Simulation summary

DFT-r2SCAN run on Li2CdPd in Fm-3m, In substituting for Cd, 12.5% In finished: a = 6.210 Å, average bond length at the dopant site (8 nearest neighbors) = 2.721 Å, ΔV_atom/V_atom = 0.379 %
DFT-PBE run on calcite-type InBO3 finished: a = 4.891 Å, cell length c = 15.75 Å; vs lab value: a = 4.78, c = 15.49 Å (G0_1 (calcite type))
DFT-PBEsol run on GeSi4C in Imm2 finished: a = 3.583 Å, unit-cell parameter b = 3.650 Å, cell length c = 15.55 Å
DFT-PBE run on CuPt-ordered AlInP2, Zn_In defect, 1 out of 13 finished: a = 4.027 Å, cell length c = 19.86 Å, average bond length at the dopant site (4 nearest neighbors) = 2.382 Å, ΔV_atom/V_atom = -1.091 %
DFT-r2SCAN run on D019 ZrNi3 in P63/mmc, Al substituting for Ni, 1 in 18 finished: a = 5.288 Å, cell length c = 4.335 Å, average bond length at the dopant site (12 nearest neighbors) = 2.663 Å, ΔV_atom/V_atom = 1.866 %
PBE+D3(BJ) run on Zr2S2SeTe in P3m1 finished: a = 3.609 Å, cell length c = 12.64 Å
r2SCAN+D3(BJ) run on ZrSnS2Se2 in P3m1 finished: a = 3.738 Å, cell length c = 12.07 Å
DFT-PBEsol run on GaInP2 in R3m, Hg_In defect (site 1 of 2), 1 out of 8 finished: a = 3.981 Å, cell length c = 39.53 Å, average bond length at the dopant site (4 nearest neighbors) = 2.488 Å, ΔV_atom/V_atom = -0.424 %